single gas-phase pair of neutral Cl and Pb atoms, lowest electronic state found, classical scattering by the repulsive part of the potential, by centre-of-mass energy by scalar-relativistic CCSD(T) (remark: not checked against measurements) => momentum-transfer cross section (at 100 eV) 4.69 Å², momentum-transfer cross section (at 300 eV) 2.85 Å², momentum-transfer cross section (at 1000 eV) 1.53 Å²
single gas-phase pair of neutral N and Ba atoms, lowest electronic state found, classical scattering by the repulsive part of the potential, by centre-of-mass energy by scalar-relativistic MP2 (remark: not checked against measurements; less sure, as one determinant describes the pair poorly) => momentum-transfer cross section (at 3000 eV) 0.393 Å²